DFT results

According to r2SCAN+rVV10, a Ta atom (in C12H29N3Ta; bonded to 3 N, and to 2 O of the surface) of the adsorbed product of the step O-H* + Ta(NtBu)(NEt2)3 → O-Ta(NtBu)(NEt2)2* + HNEt2 on OH-terminated m-HfO$_2$(-111) (terminal OH: 2.3 nm⁻², bridging OH: 2.3 nm⁻²) (coverage = 0.76/nm2) (remark: the product may have lower forms) has a shortest bond length Ta-N of 1.94 Å, a longest bond length Ta-N of 2.09 Å, a shortest bond length Ta-O (to the surface) of 1.86 Å, a longest bond length Ta-O (to the surface) of 2.16 Å and a height above the adsorbate-free surface's top heavy atom of 0.8 Å. At the r2SCAN+rVV10 level, a surface Ta atom (bonded to 5 N, and to Cl and Mo of the adsorbate; 0.4 Å below the adsorbate-free surface's top heavy atom; one of 2 alike) beside intact adsorbed MoCl5 on bare cubic TaN(100), distorted (coverage 0.65 per nm²) (remark: the thin slab distorts; the surface is metastable, as it has a lower form; may be in another magnetic state) shows a shortest bond length Ta-N of 2.22 Å, a longest bond length Ta-N of 2.34 Å, a bond length Ta-Cl (to the adsorbate) of 2.41 Å and a bond length Ta-Mo (to the adsorbate) of 2.76 Å. At the r2SCAN+rVV10 level, a Ta atom (in C12H29N3Ta; bonded to 3 N, and to N of the surface) of the adsorbed product of the step Ta(NtBu)(NEt2)3 → Ta(NtBu)(NEt2)2* + NEt2* on clean TiN(100) (coverage = 0.86/nm2) (remark: the product may have lower forms) shows a shortest bond length Ta-N of 1.88 Å, a longest bond length Ta-N of 2.12 Å, a bond length Ta-N (to the surface) of 2.01 Å and a height above the adsorbate-free surface's top heavy atom of 2.1 Å.